DFT-PBE predicts that V2WC3 (I4/mmm) has an energy of formation of -0.27 eV per atom. DFT-PBE predicts that CuAu-ordered GaAlN2 has a volume of 11.2 Å³ per atom. PBE+D3(BJ) gives TiPtS4 (P2/m) a computed smallest direct gap of 0.360 eV. DFT-PBEsol gives MgGeO3 (R32) an energy of formation of -2.21 eV per atom. In experiments on MgGeO3 (phase not stated), the formation enthalpy is -1208.3 kJ/mol (298 K).